r2SCAN, harmonic run on Co2Sc3Ge3 (#63) finished: lowest optical phonon at Γ (negative if imaginary) by r2SCAN = 67 cm⁻¹, highest phonon at Γ without the LO shift by r2SCAN = 304 cm⁻¹, lowest phonon among the waves that double the cell (negative if imaginary) by r2SCAN = 41 cm⁻¹, most imaginary phonon (negative, or 0 if there is none) by r2SCAN = 0 cm⁻¹, top of the phonon spectrum by r2SCAN = 309 cm⁻¹, mean phonon frequency by r2SCAN = 190 cm⁻¹
r²SCAN run on Pb2SrO3 (#62), (001) facet finished: ionization energy = 4.7 eV
r²SCAN run on Bi2O2Se (bismuth oxyselenide) (#139) finished: holes' distance to the next band at their edge = 0.19 eV
DD-r2SCANH with spin-orbit coupling run on chalcopyrite copper gallium sulfide (#122) finished: calculated band gap = 2.2 eV; vs measured: band gap 2.49 eV (chalcopyrite, direct)
r²SCAN run on SnNi10P3 (#164) finished: net magnetic moment = 0.0 μB/atom
py-sc-fermi, on r2SCAN's energies with HSE06's band edges run on Al2Zn2S5 (#4) (remark: or less) finished: log10 of the free holes per cm³ at 700 K = 8.6
r²SCAN run on Ca3Pd4Ge4 (Immm) finished: formation energy = -0.7 eV/atom
r²SCAN run on Nb2FeBa3O9 (#164), (11-22) facet (remark: may be polar) finished: surface energy = 1.2 J/m2
r²SCAN run on ordered ZnSiSb0.5As1.5 (#5) finished: shear modulus = 44 GPa, Young's modulus = 110 GPa
HSE06 run on Mo4Nd2O15 (#2) finished: density = 4.52 g/cm³, energy above competing phases = -1 meV/atom
r²SCAN run on Zr4Cu3As8 (P-4m2) finished: bulk modulus = 117 GPa
r²SCAN run on TaTi15S32 (#166) finished: net magnetic moment = 0.0 μB/atom
r²SCAN run on In5SnSb3Te (P1) finished: density = 5.51 g/cm³, energy above competing phases = 5 meV/atom, cohesive energy = 2.76 eV/atom, states at Fermi level = 0.00 per eV per atom
r2SCAN+U run on V2InO5 (#63) finished: volume = 12 Å³/atom
r2SCANh run on NbSi15B8P8 (#5) finished: calculated band gap = 0.8 eV
r²SCAN run on Nb6RhPd (Pm-3) finished: adsorption energy of H by r2SCAN = -0.972 eV
RPBE run on BiIn3Te2 (I4/mmm), (110) surface finished: surface energy = 0.1 J/m2
r2SCAN+rVV10 run on BaCd2Sb2 (P-3m1) finished: net magnetic moment = 0.0 μB/atom
r²SCAN run on Cu4Sc3Si4 (#71) finished: formation energy = -0.7 eV/atom
r2SCAN+U run on lanthanum orthoferrite (LaFeO3), neutral V_{O} defect finished: change of the net moment by a vacancy = 0.00 μB
the study of adsorption in BEEF-vdW (on RPBE's structures) run on Sr2Au3In6 (P-62m), (11-21) surface finished: spread of the adsorption energy of H over BEEF-vdW's ensemble = 0.10 eV, spread of the adsorption energy of O over BEEF-vdW's ensemble = 0.41 eV, spread of the adsorption energy of H less that of O over BEEF-vdW's ensemble = 0.46 eV
r2SCAN+rVV10 run on BiAs (R3m), neutral Bi vacancy, Bi-rich finished: formation energy = 2.2 eV
G0W0@r2SCAN run on BeZn4S5 (#82), against: water finished: calculated band gap by G0W0 = 4.28 eV
TASK run on La3CuGeSe7 (P63) finished: calculated excess of the least direct gap over the band gap in TASK = 0.03 eV